Calculated properties

We ran DFT-HSE06 on a single Cl-for-O substitution in amorphous-phase InGaZnO4 (remark: a learned potential made the glass; not checked against measurements; some of the neutral vacancies are shallow in r2SCAN, and may ionise in a larger cell) and found that its standard deviation over sites of the Fermi level, counted upwards from the conduction band minimum, at which the ion takes two electrons and parts into a neutral O vacancy and a distant ion (charge +1) is 0.43 eV.
When the F_O defect in a-In-Ga-Zn-O with a cation ratio of In:Ga:Zn = 4:1:1 is calculated with DFT-HSE06 (remark: a learned potential made the glass; not checked against measurements; the sites that gave a value needn't be typical; some of the neutral vacancies are shallow in r2SCAN, and may ionise in a larger cell), the standard deviation over sites of the Fermi level, counted upwards from the conduction band minimum, at which the ion takes two electrons and parts into a neutral O vacancy and a distant ion (charge +1) is 0.10 eV.
We ran DFT-HSE06 on the F_O defect in a-In-Ga-Zn-O with a cation ratio of In:Ga:Zn = 1:3:6 (remark: a learned potential made the glass; not checked against measurements; some of the neutral vacancies are shallow in r2SCAN, and may ionise in a larger cell) and found that its standard deviation over sites of the Fermi level, counted upwards from the conduction band minimum, at which the ion takes two electrons and parts into a neutral O vacancy and a distant ion (charge +1) is 0.24 eV.
We ran DFT-r2SCAN on the F_O defect in a-In-Ga-Zn-O with a cation ratio of In:Ga:Zn = 1:2:1 (remark: a learned potential made the glass; not checked against measurements; the sites that gave a value needn't be typical) and found that its standard deviation over sites of the Fermi level, counted upwards from the conduction band minimum, at which the ion takes two electrons and parts into a neutral O vacancy and a distant ion (charge +1) is 0.22 eV.